{"compound": "amorphous InGaZnO4 (cooled at 270 K/ps)", "system": "In atom (bonded to 6 O at 2.08 to 2.31 Å), defect-free, quenched sample 8", "method": "r²SCAN with semicore states", "remark": "such values missed their lab check, which had only other elements; a learned potential made the glass", "¹¹⁵In NQCC (C_Q) [MHz]": -152}